## a-Al2O3/a-InGaZnO4 stack, added S atom (bonded to 3 Al at 2.16 to 2.29 Å; 5.3 Å into the amorphous Al2O3 from the interface) at an O vacancy with added S (charge 0; 5.3 Å into the amorphous Al2O3 from the interface) in a stack
HSE06 ΔSCF results
remark: atoms' shifts narrowly missed their lab check; one small model of the interface
core-level S 2p3/2 binding energy (on a scale that puts the mean O 1s line of the amorphous Al2O3 at 531 eV, calibrated to one measured line of each element): 161.42 eV

## bare zinc-blende ZnS(110), surface S atom (bonded to H and 3 Zn; donating an H bond to Br; 0.2 Å below the adsorbate-free surface's top heavy atom) beside reacted HBr (split into Br (on Zn) and H (on S)), surface coverage 0.82 nm⁻²
r2SCAN ΔSCF on r2SCAN+rVV10 geometries results
remark: its lab check passed, but had no case like this; other products may be lower
S 2p3/2 binding energy (referenced to the vacuum level of the adsorbate-free surface, calibrated to one measured line): 168.09 eV
ΔBE(S 2p3/2) vs. the substrate peak: 1.01 eV
initial-state contribution to the S 2p3/2 core-level shift relative to the substrate peak: 0.73 eV
final-state component of the S 2p3/2 CLS (referenced to the substrate line): 0.28 eV